DFT results

Hg2Te2Se3S (Cm, #8), (001) in-plane biaxial strain of +0.75% by r2SCAN+D3(BJ) → lowest ω_opt(Γ) (< 0 if imaginary) -52.64 cm-1
Li2ZnGeTe4 (I-42m, #121) by DFT-PBEsol → lowest ω_opt(Γ) (< 0 if imaginary) 44.98 cm-1